| formula | space group | measured | method | heat of formation [eV per atom] |
|---|---|---|---|---|
| orthorhombic Mg7Ga3Sb3S7 | Pmm2, orthorhombic | - | DFT (r2SCAN) | -1.16 |
| tetragonal Sr4Al2Ir2SbAsO6 | P4mm, tetragonal | - | DFT-PBEsol | -2.21 |
| AlBS3 | Cc | - | r2SCAN+rVV10 | -0.79 |
| Zn3(PO4)2 | C2 | Zn3(PO4)2 (phase not stated): formation enthalpy = -2892 kJ/mol (298 K) | hybrid DFT (HSE06) | -2.04 |
| ErHgTl | P63mc | - | DFT (r2SCAN) | -0.40 |
| cubic Zr(TeO3)2 | Pa-3, cubic | - | PBE0 | -1.85 |
| monoclinic yttrium tungstate | P21/c, monoclinic | Y2W3O12 (Pbcn): formation enthalpy = -4740 kJ/mol | DFT (r2SCAN) | -2.85 |
| tetragonal FeNi2Cu | P4/mmm, tetragonal | - | DFT (r2SCAN) | -0.02 |